| Formula | Space group | Case | Functional | Remark | Formation energy from the elements [eV per atom] |
|---|---|---|---|---|---|
| LaZnAsN | P6_3mc | - | LDA | doubtful: it includes the strain energy of another functional's geometry | -0.8 |
| BaCu2AgIn | I4mm | - | GGA-PBEsol | - | -0.1 |
| BaSrRh2Co2Sn4 | Imma | - | GGA-PBEsol | - | -0.4 |
| HfZrH4S4 | C2/m | - | BEEF-vdW | - | -1.0 |
| Zr3VIn2C2 | P3m1 | - | MACE-MPA-0 (machine-learned potential) | - | -0.6 |
| Zr12AlIn5N6 | P-62m | - | PET-OMat-S (machine-learned potential) | - | -1.1 |
| K2Na2CuPdS4 | Cm | - | PET-OMAD-S (machine-learned potential) | - | -0.8 |
| Cd4HgSe5 | I-4m2 | - | PET-OMat-S (machine-learned potential) | - | -0.5 |
| LiBa2Sr2Bi3O12 | Fmmm | - | MACE-MPA-0+D3(BJ) (machine-learned potential) | - | -2.0 |
| VSn3SSe7 | Cm | atomically thin sheet, 1L | LDA | doubtful: it includes the strain energy of another functional's geometry | -0.3 |
| half-Heusler LuPtSb | F-43m | - | r²SCAN | doubtful: it includes the strain energy of another functional's geometry | -1.3 |
| Y4SiSe3 | I4/mmm | - | MACE-MPA-0 (machine-learned potential) | - | -1.6 |
| Ti12ZnSn3 | Im-3m | - | MACE-MPA-0 (machine-learned potential) | - | -0.2 |
| RuPt | P4/mmm | - | r2SCAN+rVV10 | doubtful: it includes the strain energy of another functional's geometry | 0.1 |
| CuC2N3 | Cmcm | - | r2SCAN+D3(BJ) | - | 0.3 |
| Zr2PdAl | P4/mmm | - | r²SCAN | - | -0.6 |